Simulation summary

Formula  Case  Theory  Remark  Result
defect-free freestanding graphene with one Si atom on it  at its landing site  r²SCAN+rVV10  -  guest harmonic frequency ω (highest mode, sheet held rigid) 175 1/cm; 2nd highest harmonic vibrational frequency of the guest (sheet fixed) 114 1/cm
amorphous InGaO_x (In/Ga = 1/2)  O atom (bonded to 1 In and 2 Ga; 3.65 Å from the defect) at an O vacancy (charge +2; the missing O was bonded to 1 In and 2 Ga; nearest metals Ga at 1.8 Å, In at 2.1 Å, Ga at 2.6 Å, Ga at 3.2 Å and In at 3.3 Å)  LAK on r²SCAN geometries  such values missed their lab check; a learned potential made the glass; includes a lasting rearrangement of the glass  ¹⁷O quadrupole coupling C_Q (eQV_zz/h) 4.77 MHz
adsorbate-free (0001) surface of the α polymorph of Al2O3  band of the Al-O stretch of O bonded to Al and Hf (one mode per cell) at the reacting site after the step HfCl3* → HfCl2* + Cl* (earlier: HfCl4 dissociates at its bond to Cl), 1.4 nm² surface cell  PBEsol  not checked against measurements; other bonds also changed, which the equation doesn't show; the product may have lower forms; less sure, as it couples to atoms that were held  per-cell infrared absorption intensity for light polarized normal to the surface 59 km/mol
diamond-cubic Ge  defect pair of S on a lattice site and In on a lattice site, ground-state configuration in each charge state  DD-r²SCAN  -  relaxation volume (charge state -1, electron reservoir at the VBM) 13.1 Å3; trace of the relaxation volume tensor for q = -1, EF at the CBM 5.3 Å3; lower bound over defect orientations of the formation energy change per unit tensile biaxial strain in the (001) plane, charge -1, Fermi level at VBM -98 meV/%; biaxial strain coefficient of the defect formation energy ((001) plane, tensile positive), highest value over all orientations, charge state -1, Fermi energy at the valence-band edge -38 meV/%; dE_f/dε for uniaxial stress ∥ [110] (ε > 0 in tension, q = -1, EF = E_VBM, min. over orientations) -99 meV/%; max ∂E_form/∂ε for [110] uniaxial stress, tension positive, maximum taken over orientations, charge state q = -1, εF = VBM 3 meV/%